DFT results

Within PBEsol, orthorhombic MoWSi4 (#65) (remark: without LO-TO splitting) is found to have a top zone-centre optical mode of 441 cm-1. A (100)-oriented surface of orthorhombic In5P2Sb3 (#44) (d_slab = 8.9 Å) was studied in LDA, where its valence band maximum below the vacuum level equals 4.97 eV. A neutral vacant As site in zincblende gallium(III) arsenide (32-atom supercell, As-rich conditions) was studied in r²SCAN (remark: doubtful: it includes the strain energy of another functional's geometry), where its energy of formation equals 4.14 eV. Measurements on bulk PbI2 (P-3m1) find a band gap of 2.32 eV (298 K, direct). Within r²SCAN+rVV10, a sheet of 2H-PbI2 (P-3m1) (1 layer) is found to have a computed lowest direct bandgap of 3.311 eV.